DFT results

| compound | case | method | remark | result |
|---|---|---|---|---|
| a-InGaO (In:Ga = 1:1) | O atom (bonded to 2 In and 1 Ga at 1.86 to 2.16 Å), defect-free, quenched sample 8 | LAK on r2SCAN geometries | such values missed their lab check; a learned potential made the glass | ¹⁷O quadrupole coupling C_Q (eQV_zz/h) 4.26 MHz |
| a-GaZnO (Ga:Zn = 5:1) | O atom (bonded to 2 Ga and 1 Zn at 1.82 to 1.95 Å) (the lower in coupling of 2 such), defect-free, quenched sample 8 | LAK on r2SCAN geometries | such values missed their lab check; a learned potential made the glass | ¹⁷O quadrupole coupling C_Q (eQV_zz/h) 4.88 MHz |
| amorphous oxide with a metal composition of In:Ga:Zn = 1:4:1 | O atom (bonded to 3 Ga; 2.33 Å from the defect) at interstitial H (charge -1; as H on metal; nearest metals Ga at 1.8 Å, In at 1.9 Å, Ga at 2.2 Å, Ga at 3.2 Å and Ga at 3.3 Å) | LAK on r2SCAN geometries | such values missed their lab check; a learned potential made the glass; usually not the lowest form at this charge; includes a lasting rearrangement of the glass | ¹⁷O quadrupole coupling C_Q (eQV_zz/h) 5.24 MHz |
| amorphous In-Ga-Zn oxide (In:Ga:Zn = 3:2:1) | O atom (bonded to 3 In and 1 Ga; 3.68 Å from the defect) at interstitial H (charge -1; as a hydroxyl; nearest metals Ga at 2.4 Å, In at 2.8 Å, In at 3.0 Å, In at 3.2 Å and Ga at 3.2 Å) | r²SCAN | such values missed their lab check; a learned potential made the glass; it may ionize in a larger cell; metals trap two of the electrons, and in HSE06 such forms are almost never as stable as charge +1; includes a lasting rearrangement of the glass | ¹⁷O quadrupole coupling C_Q (eQV_zz/h) 2.28 MHz; electric field gradient asymmetry parameter 0.14 |